Calculated properties

When Ca$_{2}$PN$_{3}$ [Cmc2$_{1}$] is calculated with M06-2X, the calculated band gap is 5.8 eV. When Hf$_{6}$TaNbAl$_{4}$ [C2/m] is calculated with HSEsol, the calculated band gap is 0.0 eV. We ran LDA on GaNbF6 [Fm-3m] and found that its calculated band gap is 3.7 eV. We ran DD-r2SCANH on InAl$_{4}$P$_{3}$As$_{2}$ [R3m] (at 3 GPa) and found that its calculated band gap is 2.0 eV. We ran DD-RSH-CAM on KSc$_{2}$NbO$_{6}$ [C2/m] (on the lattice of KY2NbO6) and found that its calculated band gap is 6.2 eV. We ran HSEsol on Ti$_{2}$ZnGa [P4/mmm] and found that its calculated band gap is 0.0 eV. When V2CuCS2 [P3m1] is calculated with TM (remark: doubtful: the cell isn't fully relaxed), the calculated band gap is 0.0 eV. We ran HSE06 on IrPd [P$\bar{6}$m2] and found that its calculated band gap is 0.0 eV. When Ta$_{3}$Tl [P4/mmm] is calculated with HISS, the calculated band gap is 0.0 eV. When Al$_{4}$N$_{3}$P [P$\bar{4}$3m] (at 4 GPa) is calculated with LDA (VWN), the calculated band gap is 0.0 eV. When Fe$_{2}$CoPtNi$_{2}$ [P4mm] is calculated with HISS (remark: doubtful: the cell isn't fully relaxed), the calculated band gap is 0.0 eV. When CaLaZn [Cm] is calculated with HSE06, the calculated band gap is 0.0 eV. When VWRhNi [Pmmm] is calculated with HSE06, the calculated band gap is 0.0 eV. When Cd$_{2}$ZrO$_{4}$ [Pbam] is calculated with LDA, the calculated band gap is 1.5 eV. We ran GW (G0W0 from HSE06) on Na$_{2}$Mg$_{2}$PSb [P4mm] and found that its calculated band gap is 2.0 eV. When Tl2ZrBr5I [I4mm] is calculated with GW (G0W0 from PBE), the calculated band gap is 4.0 eV. We ran r²SCAN on Ba$_{2}$TlTaO$_{6}$ [Fm$\bar{3}$m] and found that its calculated band gap is 2.9 eV. We ran optB88-vdW on La$_{2}$NiPtSi$_{2}$ [Pc] and found that its calculated band gap is 0.0 eV. We ran WC on rock salt CdSe (+2% biaxial strain in the (001) plane) and found that its calculated band gap is 0.0 eV. Experimentally, unstrained CdSe (P63mc) has a band gap of 1.7 eV (300 K). We ran HSE06 on MgNiTh$_{2}$N$_{4}$ [Pmm2] (remark: doubtful) and found that its calculated band gap is 0.9 eV. We ran HSE12 on tetragonal SiS$_{2}$ [I$\bar{4}$2d] (+3.38% shear strain between [110] and [001]) and found that its calculated band gap is 4.5 eV. When rhombohedral ordered In0.25Ga0.25Al0.5N [R-3m] (-1% uniaxial strain parallel to [0001]) is calculated with HSE06, the calculated band gap is 3.4 eV. When Cd4ZnS4Se [R3m] (+3.6% biaxial strain in the (0001) plane, other dimensions held) is calculated with HSE06, the calculated band gap is 1.9 eV. We ran MS-B86bl on LaTi$_{2}$NiPd [I4mm] and found that its calculated band gap is 0.0 eV.